{"compound": "α-cristobalite SiO2(101) slab terminated by 2.4 Me3SiO and 2.4 OH groups per nm² of surface", "system": "S atom (in COS; bonded to C) of reacted COS (turned into C2H3OS (with CH3 from the slab, on Si)), adsorbate coverage of 0.61 per nm²", "method": "r2SCAN+rVV10", "remark": "one of several forms of this termination; other products may be lower", "bond length S-C [Å]": 1.64, "height above the adsorbate-free surface's top heavy atom [Å]": 1.5}